Calculated properties

r2SCAN+rVV10 run on GeAsSe [Pnna, no. 52], Se-site Br (Br(Se)) finished: distance from the Br atom to its nearest neighbour, Ge (charge +1) = 2.47 Å, displacement of the Br atom from the lattice site (charge +1) = 0.12 Å, distance from the Br atom to its nearest neighbour, Ge (charge -1) = 2.36 Å, displacement of the Br atom from the lattice site (charge -1) = 0.13 Å